ωB97X-D3(BJ) gives the gas-phase abstraction reaction of MoOCl3 with CH3 to give MoOCl2 and CH3Cl a reaction entropy at 298 K and 1 bar of 0.7 J/(mol K) and a zero-point contribution to the reaction enthalpy of 17.6 kJ/mol.
ωB97X-D3(BJ) predicts that the gas-phase silylation NbCl5 + SiH2Cl2 → Nb(SiHCl2)Cl4 + HCl has a reaction entropy at 298 K and 1 bar of -8.7 J/(mol K) and a zero-point contribution to the reaction enthalpy of -4.9 kJ/mol.
ωB97X-D3(BJ) predicts that the gas-phase reaction CH3CH2SH + Si(NH2)4 → NH3 + Si(NH2)3(SCH2CH3) (second reactant: a molecular model of an amino group; surface modeled: silicon nitride) has a reaction entropy at 298 K and 1 bar of -10.1 J/(mol K) and a zero-point contribution to the reaction enthalpy of 2.5 kJ/mol.
ωB97X-D3(BJ) gives the bimolecular gas-phase exchange TaBr5 + SiH2Cl2 → TaHBr4 + SiHBrCl2 a reaction entropy at 298 K and 1 bar of 19.6 J/(mol K) and a zero-point contribution to the reaction enthalpy of 0.1 kJ/mol.
ωB97X-D3(BJ) predicts that the gas-phase ligand exchange RhCl(CO)2 + Al(C2H5)3 → Rh(C2H5)(CO)2 + Al(C2H5)2Cl has a reaction entropy at 298 K and 1 bar of -14.0 J/(mol K) and a zero-point contribution to the reaction enthalpy of 1.2 kJ/mol.
ωB97X-D3(BJ) gives the gas-phase oxidative addition MoCp2 + SiH2Cl2 → MoH(SiHCl2)Cp2 a reaction entropy at 298 K and 1 bar of -198.6 J/(mol K) and a zero-point contribution to the reaction enthalpy of 13.4 kJ/mol.
ωB97X-D3(BJ) predicts that the bimolecular gas-phase insertion step SiF2 + CuCl → Cu(SiClF2) has a reaction entropy at 298 K and 1 bar of -147.9 J/(mol K) and a zero-point contribution to the reaction enthalpy of 7.6 kJ/mol.
ωB97X-D3(BJ) predicts that the gas-phase oxidative addition Ir(C2H4)Cp + HI → IrH(C2H4)CpI has a reaction entropy at 298 K and 1 bar of -153.0 J/(mol K) and a zero-point contribution to the reaction enthalpy of 18.4 kJ/mol.
ωB97X-D3(BJ) predicts that the gas-phase conversion of AlF3 to AlF2I via protonolysis by HI with release of HF has a reaction entropy at 298 K and 1 bar of 8.3 J/(mol K) and a zero-point contribution to the reaction enthalpy of 6.1 kJ/mol.
ωB97X-D3(BJ) predicts that the gas-phase abstraction YCl3 + H → YCl2 + HCl has a reaction entropy at 298 K and 1 bar of 41.4 J/(mol K) and a zero-point contribution to the reaction enthalpy of 14.8 kJ/mol.
ωB97X-D3(BJ) predicts that the reaction CpNi(C3H5)(g) + AlH(CH3)2(g) → CpNiH(g) + Al(CH2CHCH2)(CH3)2(g) has a reaction entropy at 298 K and 1 bar of 34.1 J/(mol K) and a zero-point contribution to the reaction enthalpy of -3.5 kJ/mol.
ωB97X-D3(BJ) predicts that the gas-phase formation of Mo(SiCl3)Cl3 and HCl from MoCl4 and SiHCl3 by silylation has a reaction entropy at 298 K and 1 bar of -17.0 J/(mol K) and a zero-point contribution to the reaction enthalpy of -5.9 kJ/mol.
ωB97X-D3(BJ) predicts that the gas-phase conversion of HfF4 to HfF3I via protonolysis by HI with release of HF has a reaction entropy at 298 K and 1 bar of 7.4 J/(mol K) and a zero-point contribution to the reaction enthalpy of 6.9 kJ/mol.
ωB97X-D3(BJ) gives the bimolecular gas-phase insertion step SiCl2 + AlH(CH3)2 → AlH(SiCl2CH3)(CH3) a reaction entropy at 298 K and 1 bar of -157.4 J/(mol K) and a zero-point contribution to the reaction enthalpy of 9.6 kJ/mol.
ωB97X-D3(BJ) gives the gas-phase reaction HfCl4 + Si(NH2)(OSiH3)3 → Hf(NHSi(OSiH3)3)Cl3 + HCl (second reactant: a molecular model of an amino group on oxide; surface modeled: silicon oxynitride) (remark: the pair has a much lower bound form, so the molecule may stay on the site instead; the new group bends back onto the metal, which a surface may not allow) a reaction entropy at 298 K and 1 bar of -54.0 J/(mol K) and a zero-point contribution to the reaction enthalpy of -9.1 kJ/mol.
ωB97X-D3(BJ) gives the gas-phase reaction Zr(N(CH3)2)4 + SiH3OH → Zr(N(CH3)2)3(OSiH3) + HN(CH3)2 (second reactant: a molecular model of a lone silanol, in its smallest model; surface modeled: silica) a reaction entropy at 298 K and 1 bar of 12.2 J/(mol K) and a zero-point contribution to the reaction enthalpy of 6.8 kJ/mol.
ωB97X-D3(BJ) predicts that the gas-phase conversion of NbCl5 to Nb(CH3O)Cl4 via protonolysis by CH3OH with release of HCl has a reaction entropy at 298 K and 1 bar of -5.0 J/(mol K) and a zero-point contribution to the reaction enthalpy of -9.2 kJ/mol.
ωB97X-D3(BJ) gives the gas-phase ligand exchange Pt(MeCp)(CH3)3 + SiH2Cl2 → PtH(MeCp)(CH3)2 + SiHCl2CH3 a reaction entropy at 298 K and 1 bar of 5.8 J/(mol K) and a zero-point contribution to the reaction enthalpy of 1.3 kJ/mol.
ωB97X-D3(BJ) gives the gas-phase insertion MoCl5 + SiCl2 → Mo(SiCl3)Cl4 a reaction entropy at 298 K and 1 bar of -181.8 J/(mol K) and a zero-point contribution to the reaction enthalpy of 6.7 kJ/mol.
ωB97X-D3(BJ) gives the gas-phase oxidative addition Mo(CO)5 + SiH4 → MoH(SiH3)(CO)5 (remark: a species has a lower, rearranged form) a reaction entropy at 298 K and 1 bar of -128.6 J/(mol K) and a zero-point contribution to the reaction enthalpy of 2.6 kJ/mol.
ωB97X-D3(BJ) gives the bimolecular gas-phase exchange AlH(CH3)2 + AlCl3 → AlH(CH3)Cl + Al(CH3)Cl2 a reaction entropy at 298 K and 1 bar of 14.1 J/(mol K) and a zero-point contribution to the reaction enthalpy of 1.7 kJ/mol.
ωB97X-D3(BJ) gives the gas-phase abstraction WOCl4 + SiCl3 → WOCl3 + SiCl4 a reaction entropy at 298 K and 1 bar of 8.1 J/(mol K) and a zero-point contribution to the reaction enthalpy of 0.5 kJ/mol.
ωB97X-D3(BJ) predicts that gas-phase NH3 activation by Ru(CO)4 through oxidative addition to yield RuH(NH2)(CO)4 has a reaction entropy at 298 K and 1 bar of -145.5 J/(mol K) and a zero-point contribution to the reaction enthalpy of 2.3 kJ/mol.
ωB97X-D3(BJ) predicts that the gas-phase reaction MoOCl4 + HOSiH2OSiH2OH → Mo(OSiH2OSiH2OH)(OH)Cl4 (second reactant: a molecular model of a pair of neighbouring silanols; surface modeled: silica) has a reaction entropy at 298 K and 1 bar of -204.7 J/(mol K) and a zero-point contribution to the reaction enthalpy of 5.4 kJ/mol.
ωB97X-D3(BJ) gives the bimolecular gas-phase insertion step SiH2 + InF3 → In(SiH2F)F2 a reaction entropy at 298 K and 1 bar of -138.7 J/(mol K) and a zero-point contribution to the reaction enthalpy of 17.9 kJ/mol.
ωB97X-D3(BJ) predicts that the gas-phase reaction HfCpCl3 + Si(NH2)4 → Hf(NHSi(NH2)3)Cl3 + CpH (second reactant: a molecular model of an amino group; surface modeled: silicon nitride) (remark: the pair has a much lower bound form, so the molecule may stay on the site instead; the new group bends back onto the metal, which a surface may not allow) has a reaction entropy at 298 K and 1 bar of 3.8 J/(mol K) and a zero-point contribution to the reaction enthalpy of -2.4 kJ/mol.
ωB97X-D3(BJ) gives the gas-phase formation of Zn(C2H5)(SiH3) and SiH3CH2CH3 from Zn(C2H5)2 and Si2H6 by silylation a reaction entropy at 298 K and 1 bar of 13.4 J/(mol K) and a zero-point contribution to the reaction enthalpy of 2.5 kJ/mol.
ωB97X-D3(BJ) gives the bimolecular gas-phase exchange ZrCl4 + Al(CH3)3 → Zr(CH3)Cl3 + Al(CH3)2Cl a reaction entropy at 298 K and 1 bar of 21.4 J/(mol K) and a zero-point contribution to the reaction enthalpy of -1.0 kJ/mol.
ωB97X-D3(BJ) gives the gas-phase abstraction RhF6 + CH3 → RhF5 + CH3F a reaction entropy at 298 K and 1 bar of 32.8 J/(mol K) and a zero-point contribution to the reaction enthalpy of 17.2 kJ/mol.
ωB97X-D3(BJ) gives the gas-phase ligand exchange MoCl4 + AlH3 → MoHCl3 + AlH2Cl a reaction entropy at 298 K and 1 bar of 26.6 J/(mol K) and a zero-point contribution to the reaction enthalpy of 4.0 kJ/mol.
ωB97X-D3(BJ) gives the gas-phase reaction Hf(CH3)2Cp2 + Si(OH)(CH3)(OSiH3)2 → Hf(OSi(CH3)(OSiH3)2)(CH3)2Cp + CpH (second reactant: a molecular model of a silanol beside a methyl; surface modeled: a low-k organosilicate) a reaction entropy at 298 K and 1 bar of -1.1 J/(mol K) and a zero-point contribution to the reaction enthalpy of -6.2 kJ/mol.
ωB97X-D3(BJ) gives the bimolecular gas-phase insertion step SiH2 + ZnCl2 → Zn(SiH2Cl)Cl a reaction entropy at 298 K and 1 bar of -132.2 J/(mol K) and a zero-point contribution to the reaction enthalpy of 16.3 kJ/mol.